Simulation summary

Within RPBE//rev-vdW-DF2, the elementary step SiH2I2* → SiHI2* + H* on the Si termination of NiSi2(111) at 15.6 nm⁻² Ni precoverage (in-plane cell area 1.15 nm²) is found to have a reverse activation barrier from the separately adsorbed products of 0.15 eV and an energy of the transition state relative to the gas-phase reactant of -1.21 eV.
Within RPBE//rev-vdW-DF2, BH2 adsorbed on Ir(211) precovered with 12.8 F per nm² (1.09 nm² cell) (remark: the same calculation in rev-vdW-DF2 missed its lab check on clean surfaces; a bond is so stretched that an adsorbate may be little more than its pieces; the layer rearranges into a higher form than its reference, and a lower one may exist; an adsorbed state may be short-lived) is found to have a change in adsorption energy from the clean surface (positive if weaker) of 1.05 eV.
Within r2SCAN+rVV10, a shorted capacitor of polar (Pca21) Hf0.5Zr0.5O2 (001) between Mo(110) electrodes (8 cation planes thick, ordered alloy, bcc Mo strained to fit the film, abrupt single-domain model, polarization counted from cubic fluorite, with V in place of all the outermost cations and 1/2 O added for each outermost cation at its top interface, polarized toward the top interface, at the interface that the polarization points away from) (remark: not checked against measurements) is found to have an areal density of contacts from the film's Hf to the electrode's Mo of 12.6 per nm², a shortest length of contacts from the film's Hf to the electrode's Mo of 2.95 Å and a mean length of contacts from the film's Hf to the electrode's Mo of 3.43 Å.
Randomly distributed Zr_Al substitutional defects in NiAl (space group Pm-3m, No. 221) (11.8 defects per 100 lattice sites, i.e. 24% of the Al sublattice) was studied in PBEsol, where its density of states at the Fermi level equals 0.52 states/(eV atom).
Within r2SCAN on r2SCAN+rVV10 geometries, the adsorbed product of the step O-H* + Ti(OiPr)4 → O-Ti(OiPr)3* + iPrOH on chlorinated α-Al2O3(0001), with 5.1 terminal Cl and 5.1 bridging OH per nm² (areal coverage of 0.73 per square nanometer) (remark: the product may have lower forms) is found to have a shift of the vacuum level by the adsorbate (relative to the adsorbate-free surface) of -1.65 eV.
C on O's site next to Si on Hf's site in monoclinic HfO2 (space group P21/c) (charge -1, spin 1/2, on the O site with 4 Hf at a mean 2.20 Å, about C1 symmetry, nucleus: Hf with 6 O at 2.02 to 2.31 Å and 1 C at 2.33 Å, 2.33 Å from the atom with the most spin) was studied in DD-PBE0 on HSE06 geometries (remark: this charge is never the stable one; the isotropic part lacks core polarization), where its isotropic ¹⁷⁷Hf hyperfine coupling a equals 7.19 MHz and its axial ¹⁷⁷Hf hyperfine coupling b (A∥ = a + 2b) equals 2.68 MHz.
IrCl(CO)3 on Al/Ir-terminated IrAl(110) with 2.0 preadsorbed CH3CH(CH2)CH3 per nm² (in-plane cell area 1.02 nm²) was studied in RPBE//rev-vdW-DF2 (remark: the same calculation in rev-vdW-DF2 missed its lab check on clean surfaces; a bond is so stretched that an adsorbate may be little more than its pieces; an adsorbed state may be short-lived; it may split as it lands), where its adsorption energy (negative if bound) equals -1.49 eV.
Within HSE06 on r2SCAN geometries, an O atom (bonded to 2 Ga and 1 Zn; 2.04 Å from the defect) at an O vacancy (charge +2; the missing O was bonded to 2 Ga and 1 Zn; nearest metals Ga at 2.0 Å, Ga at 2.1 Å, Zn at 2.1 Å, Ga at 2.2 Å and Ga at 3.2 Å) in amorphous Ga-Zn-O with Ga:Zn = 1:1 (remark: such values missed their lab check; a learned potential made the glass; includes a lasting rearrangement of the glass) is found to have a quadrupole coupling C_Q of ¹⁷O of 6.04 MHz.
CH2C(CH)NH adsorbate on Al/Cu-terminated θ-phase CuAl2(101) was studied in RPBE//rev-vdW-DF2 (remark: the same calculation in rev-vdW-DF2 missed its lab check; a pose that displaces a surface atom is lower), where its formation energy (against CH4(g), NH3(g) and H2(g)) equals 4.68 eV.
GaN (wurtzite), Mg content 12.5% and Sn content 12.5% of cation sites (stress-free, single Ga36Mg6Sn6N48 special quasirandom structure, collective polarization reversal through the hexagonal-BN-like intermediate) was studied in r2SCAN (remark: not checked against measurements), where its switching barrier equals 374.6 meV per formula unit, its energy of the reversed state relative to the start, with the dopants left in place equals -1.7 meV per formula unit and its spontaneous polarization (half the charge switched along c) equals 127.0 μC/cm².
Cd on Ga's site next to interstitial Li in wurtzite GaN (space group P63mc) (in its lowest form at each charge) was studied in DD-r2SCAN (remark: not checked against measurements), where its relaxation volume (charge 0) equals 12.4 Å³, its slope of the formation energy with tensile biaxial strain in the (001) plane (charge 0) equals -236 meV/%, its slope of the formation energy with tensile strain under uniaxial stress along [100] (charge 0, minimum over orientations) equals -83 meV/% and its slope of the formation energy with tensile strain under uniaxial stress along [100] (charge 0, maximum over orientations) equals -73 meV/%.
The reaction OMe* + H* → MeOH (ligand's removal by adsorbed hydrogen; following MeOH → OMe* + H*) on clean Co(0001) (A = 0.84 nm² per surface cell) was studied in rev-vdW-DF2//r2SCAN+rVV10 (remark: not checked against measurements), where its activation barrier (largest rise from a minimum to a saddle) equals 1.54 eV, its reverse barrier (from the adsorbed products) equals 0.79 eV and its overall barrier (largest rise from any state to a later one, desorption included) equals 1.54 eV.
the water-induced splitting of the Si–N linkage of Si(NH2)3-NH2 (a molecular model of silicon nitride) in aqueous media (1 extra explicit H2O, pure water with no added etchant, stepwise via adduct) was studied in ωB97M-V/SMD//B3LYP-D4 (remark: this method missed its lab check), where its Gibbs energy of the reactant complex relative to the separated reactants (25 °C) equals 13.9 kJ/mol, its Gibbs energy of the first transition state relative to the separated reactants (Si-O forms and 2 H transfers, 25 °C) equals 89.7 kJ/mol, its Gibbs energy of the intermediate relative to the separated reactants (adduct, 25 °C) equals 2.6 kJ/mol and its Gibbs energy of the product complex relative to the separated reactants (25 °C) equals -38.5 kJ/mol.
Pd replacing Ru at the 1/3⟨11-20⟩(0001) edge dislocation in Ru (space group P6_3/mmc, No. 194) (b = 1/3⟨11-20⟩, ξ ∥ ⟨1-100⟩, gliding on (0001), periodic images of the defect 9.3 Å apart along the line) was studied in PBEsol (remark: the same calculation in r2SCAN missed its lab check in other metals), where its binding energy to the dislocation (positive if they attract) equals 0.79 eV.
the homogeneous gas-phase protolytic reaction between SiH3F and H2 producing SiH4 and HF was studied in PBE0-D3(BJ)//ωB97X-D3(BJ), where its reaction enthalpy at 298 K equals 103.7 kJ/mol.
Within binary-encounter-Bethe (BEB) theory on G0W0 levels//ωB97X-D3(BJ), gaseous TMCTS (name: 2,4,6,8-tetramethylcyclotetrasiloxane) (remark: not checked against measurements) is found to have a total electron-impact ionization cross section at 100 eV of 30.7 Å², a total electron-impact ionization cross section at 200 eV of 24.5 Å², a total electron-impact ionization cross section at 500 eV of 14.4 Å² and a total electron-impact ionization cross section at 1000 eV of 8.77 Å².
Within r2SCAN molecular dynamics, one impact of a neutral 75 eV Ar atom on bare Si(100), with buckled dimers (p(2×2)) (incident along the normal, aimed at a point 0.1 Å from the middle of the widest gap between the top atoms, on a line that passes 2.00 Å from Si 1.4 Å below the top and 0.10 Å from Si 2.7 Å below the top, slab at 0 K, at the moment of the greatest force on the projectile) (remark: one trajectory, not a mean) is found to have a force on the projectile of 113.8 eV/Å, a distance from the projectile to the nearest Si atom of 1.27 Å and a kinetic energy of the projectile of 19.15 eV.
the reaction SiHCl3* → SiCl3* + H* on Si-terminated PtSi(011) (axes b < a < c) precovered with 6.3 Cl per nm² (1.58 nm² cell) was studied in harmonic transition-state theory on rev-vdW-DF2 (remark: this method missed its lab check on clean surfaces' barriers; the surface itself rearranges; may be too fast, as any rise to the separated fragments isn't counted), where its log10 of the forward rate constant in s⁻¹ (200 °C) equals -3.3, its log10 of the forward rate constant in s⁻¹ (300 °C) equals -0.8, its log10 of the forward rate constant in s⁻¹ (400 °C) equals 1.0 and its log10 of the reaction probability per collision from the gas (300 °C, if the layer doesn't block it) equals -14.4.
Within HSE06 on r2SCAN geometries, a Zn atom (bonded to 4 O at 1.89 to 2.09 Å) in amorphous oxide with a metal composition of In:Ga:Zn = 1:2:1 (melt-quench model no. 7, without defects) (remark: such values missed their lab check; a learned potential made the glass) is found to have a quadrupole coupling C_Q of ⁶⁷Zn of -28.6 MHz.
Within rev-vdW-DF2//r2SCAN+rVV10, the ligand transfer F* + Al(C2H5)3 → C2H5* + AlF(C2H5)2, which hands C2H5 to a top Mg atom (originally bonded to 5 F) on (110) MgF2 (surface area of 1.58 nm² per cell) (remark: not checked against measurements) is found to have an adsorption energy before reaction (negative if bound) of -1.45 eV, a reaction energy (from the separated reactants to the separated products) of 1.65 eV, a reaction energy (from the separated reactants to the adsorbed products, before desorption) of -0.73 eV, a desorption energy of the gaseous product of 2.37 eV and a reaction energy (from the separated reactants to the separated products, in the surface's lowest form found) of 1.39 eV.
Within RPBE//rev-vdW-DF2, the splitting of surface-bound CH3F into surface-bound CH3 and one fluorine adatom on the silicon/titanium-terminated (131) face of C54 TiSi2 (a-axis shortest, c-axis longest) (remark: a structure isn't fully relaxed) is found to have an activation barrier from the adsorbed reactant of 0.45 eV and an energy of the transition state relative to the gas-phase reactant of 0.10 eV.
a shorted capacitor of polar (Pca21) ZrO2 (001) between Mo(110) electrodes (8 cation planes thick, bcc Mo strained to fit the film, abrupt single-domain model, polarization counted from cubic fluorite, with 1/2 H added for each outermost cation at its top interface, at the top electrode) was studied in r2SCAN+rVV10 (remark: this method missed its lab check; includes any change in the interface's bonding), where its change in the electron barrier on polarization switching (pointing away from the electrode minus toward it) equals 0.24 eV and its effective screening length equals 0.020 Å.
The Cu_Ti defect in tetragonal SrTiO3 (space group I4/mcm, No. 140) (spin magnetic moments of 1 and 0 μB in charge states +2 and +1, respectively) was studied in DD-r2SCAN (remark: a lower electronic state was found; depends on the cell's size; may include a distortion of the host itself; such values missed their lab check), where its effective phonon energy (charge +2, along the +2/+1 configuration coordinate) equals 29 meV, its relaxation energy (charge +1, from the geometry of charge +2) equals 1.52 eV, its Huang Rhys factor (charge +1, from the geometry of charge +2) equals 41, its effective phonon energy (charge +1, along the +2/+1 configuration coordinate) equals 33 meV and its emission width at 0 K (electron capture at charge +2) equals 0.60 eV.
Within r2SCAN+rVV10, the reaction O-Mn(C5H5)* + HCOOH → O-Mn(O2CH)* + CpH (co-reactant's ligand exchange; following O-H* + MnCp2 → O-Mn(C5H5)* + CpH; the grafted Mn is bonded to one O and one OH of the surface) on hydroxylated α-cristobalite SiO2(101) with 4.9 single silanols per nm² (A = 1.63 nm² per surface cell) (remark: this method missed its lab check on barriers; the reference surface isn't in its lowest form; the reference surface relaxed to a lower form; the surface rearranged as it relaxed) is found to have an activation barrier (from the adsorbed state) of 0.41 eV, a transition-state energy (relative to the separated reactants) of -0.64 eV, a reverse barrier (from the adsorbed products) of 0.57 eV and an overall barrier (largest rise from any state to a later one, desorption included) of 0.73 eV.